[HISS] ordered AgBr0.5I0.5Cl (space group P1) (remark: doubtful: it includes the strain energy of another functional's geometry): alloy formation enthalpy from the Pm parent compounds Ag2BrCl3 and Ag2BrI3 = -43.04 meV atom⁻¹